First-principles data

Compound, Symmetry, System, Method, Specific surface energy [J m⁻²]
Ag4TeSe5, P1, (111) surface, r²SCAN, 0.23
AlCu2InTe4 (101) surface, I-4, -, r2SCAN+rVV10, 0.53
Ag4BaSr3 (100) surface, Pm, -, r²SCAN, 0.53
In3S5Tl (20-1) surface, C2/m, -, r²SCAN, 0.31
BeNbRu2 (311) surface, Fm-3m, -, r²SCAN, 2.76
BHf5Sb3 (21-30) surface, P6_3/mcm, -, r²SCAN, 1.23
NbWO5, P-1, (1-10) surface, r²SCAN, 0.75
LiRu6Ta5 (010) surface, Immm, -, r²SCAN, 2.59
AgCdO4V (101) surface, Pnma, -, r²SCAN, 0.69
AlCNSi (11-20) surface, P3m1, -, PBEsol, 2.59
BGd3O9W (21-30) surface, P6_3, -, r²SCAN, 1.12
AsCdGePSn (011) surface, P1, -, r²SCAN, 0.50
LaNi4Pt (111) surface, F-43m, -, r²SCAN, 1.15
MgIn2GeN4, I-42m, (110) surface, r2SCAN+rVV10, 1.91
Sc4As2O, I4/mmm, (211) surface, r2SCAN+rVV10, 1.12
C3O2Zr8 (10-1) surface, C2/m, -, r²SCAN, 1.78